## interstitial H in amorphous In-Zn oxide (In:Zn = 1:5), 150-atom sample no. 2, Fermi level at the conduction band minimum, against ½H2
DD-PBE0 results
remark: a learned potential made the glass; not checked against measurements
formation energy at the most stable site (charge +1): -0.98 eV
formation energy at the most stable site (charge -1, counting only the hydride at -1): 0.85 eV
formation energy at the most stable site (charge -1, as a hydroxyl beside two trapped electrons): 0.80 eV

## HfO2 [Pca21], Pd on Hf's site
DFT-HSE06 results
distance from the Pd atom to its nearest neighbour, O (charge -4): 2.06 Å
displacement of the Pd atom from the lattice site (charge -4): 1.16 Å

## gaseous RhH(PF3)4⁺, doublet, cation of: hydridotetrakis(trifluorophosphine)rhodium
ωB97X-D3(BJ) results
Rh-H distance: 1.585 Å
shortest Rh-P distance (center to ligand): 2.255 Å
longest Rh-P distance (center to ligand): 2.303 Å
smallest H-Rh-P angle: 80 degrees
largest H-Rh-P angle: 175 degrees
smallest P-Rh-P angle: 96 degrees

## TiSi2 [Fddd], Nb at the Ti position
DFT-r2SCAN results
remark: not checked against measurements
solution energy (against bulk Nb and bulk Ti): -0.08 eV

## surface reaction SiClN(CH3)2_ads → SiN(CH3)2_ads + Cl_ads on NiSi(111), Ni/Si termination
harmonic transition-state theory on rev-vdW-DF2 results
remark: this method missed its lab check on barriers
log10 of the backward rate constant in s⁻¹ (300 °C, per site at unit coverages): 4.2

## gaseous SiH3SiH2Br
ωB97X-D3(BJ) results
dipole moment: 1.51 D

## atomic H adsorbed on hydroxylated wurtzite ZnO(10-10), with 3.0 terminal OH, 3.0 bridging OH and 3.0 H2O per nm², coverage 0.75 per nm²
r2SCAN+rVV10 results
remark: a self-trapped state could be lower; the gap nearly closes, so it's sensitive to the cell and method
nonlocal dispersion term of the adsorption energy: -0.05 eV
zero-point energy change on adsorption: 0.32 eV
highest harmonic wavenumber of the adsorbate: 3520 cm-1

## amorphous In2O3, In atom (bonded to 5 O at 2.05 to 2.22 Å), defect-free, quenched sample 2
r2SCAN with semicore states results
remark: such values missed their lab check, which had only other elements; a learned potential made the glass
quadrupole coupling C_Q of ¹¹⁵In: 372 MHz

## acetic acid adsorbed on Si(100)-(2×1), with one Cl on each dimer atom, coverage 0.85 per nm², intact
r2SCAN+rVV10 results
deformation energy of the surface: 0.27 eV
deformation energy of the adsorbate: 0.02 eV
interaction energy of the deformed adsorbate and surface: -0.59 eV
nonlocal dispersion term of the adsorption energy: -0.27 eV

## the aqueous cleavage of the Si-O bond of Si(OH)2F-OSi(OH)3 (a cluster model of SiO2) by HF with H3O⁺, 3 further explicit waters, etchant at 1 mol/L, its parts already together, associative path
LC-ωPBE-D3(BJ)/SMD//B3LYP-D4 results
remark: this method missed its lab check; the change with temperature is unreliable
log10 of the Eyring rate per bond in s⁻¹ (80 °C, 1 mol/L of preassociated etchant): 4.6

## gas-phase dissociation MoOCl(NMe2) → MoCl(NMe2) + O
B2GP-PLYP-D3(BJ)//ωB97X-D3(BJ) results
remark: not checked against measurements; a ground state's spin is unsure
bond dissociation energy at 0 K: 6.74 eV

## a-In–Ga–Zn–O with cation ratio In:Ga:Zn = 3:1:1, In atom (bonded to 5 O at 2.09 to 2.30 Å), defect-free, quenched sample 4
HSE06 on r2SCAN geometries results
remark: such values missed their lab check, which had only other elements; a learned potential made the glass
quadrupole coupling C_Q of ¹¹⁵In: -172 MHz